Simulation summary

We ran LDA on MoWCo3Pt4 [Cm] and found that its net spin moment is 0.26 μB/atom.